According to DD-PBE0 on HSE06 geometries, the vacancy–F complex (Va_Si–F_i) in Si (charge -1, spin 1, about C3v symmetry, nucleus: Si with 3 Si at 2.33 to 2.36 Å, with the most spin, mean of 3 alike) has a Voronoi spin population of the atom of 0.344 electrons.